| crystal | system | method | remark | unrelaxed binding energy of HfF (cost of removal as a neutral unit, all atoms fixed) [eV] |
|---|---|---|---|---|
| m-HfO2(-111) bearing 2.3 nm⁻² terminal and 2.3 nm⁻² bridging OH, then with F substituted for OH at 3.1 nm⁻² | recoil ejection of HfF from the surface, kick along the outward normal to the group HfF as a whole with ligands that it shared with its neighbours, which has 6 Hf-O and 1 F-Hf bonds to the surface and whose Hf lies 2.01 Å below the highest atom, 1.31 nm² cell at 0 K | HSE06 on r²SCAN geometries | not checked against measurements | 23.95 |